{"formula": "hexagonal-diamond Ge(10-10) surface", "sg": "P6_3/mmc, no. 194", "case": "10.4 Å film, hydrogen-capped", "xc": "DFT-LDA", "valence band maximum below the vacuum level [eV]": 3.85}
{"formula": "CdTe(110) surface", "case": "13.9 Å film", "observed": "ionisation energy = 5.78 eV ((110) face, photothreshold)", "xc": "r²SCAN+D4", "valence band maximum below the vacuum level [eV]": 5.49}
{"formula": "ferroelectric LiNbO3(11-20) surface", "sg": "R3c, no. 161", "case": "7.7 Å film", "xc": "DFT (PBEsol)", "valence band maximum below the vacuum level [eV]": 7.20}
{"formula": "ordered In0.5Ga0.5As(11-20) surface", "sg": "P3m1, no. 156", "case": "6.3 Å film", "xc": "DFT (PBEsol)", "valence band maximum below the vacuum level [eV]": 5.27}